Computed values

Within r2SCAN, Zr2PdAuGa2 (P-6m2, No. 187) (1/1 SL) is found to have a volume of 17.6 Å3/atom.

In2H2SeS (P-1, No. 2) (2/2 SL) was studied in r²SCAN+D3(BJ), where its hole effective mass (harmonic mean over directions) equals 2.187 m0.

PbMgSeTe (P63mc) was studied in AM05, where its hole effective mass (harmonic mean over directions) equals 0.534 m0.

Ba4SbBiO (I4mm, No. 107) was studied in HSE06, where its volume equals 37.1 Å3/atom.

A 2D sheet of gallium(II) selenide (2L, parallel orientation, Se eclipsing Se) was studied in rev-vdW-DF2, where its IP equals 5.80 eV.

RbCs2Cu3P2 (R-3m) was studied in HSE06, where its E_form equals -0.35 eV/atom.

LaScAl4 (Pmma, No. 51) (2/2 SL) was studied in SevenNet-0 (machine-learned potential), where its volume equals 20.4 Å3/atom.

A 2D sheet of Po2Bi2S (2L, parallel orientation, Po eclipsing Po) was studied in PET-MAD-S 1.6+D3(BJ) (machine-learned potential), where its adhesion energy between the two layers equals 0.201 J/m^2.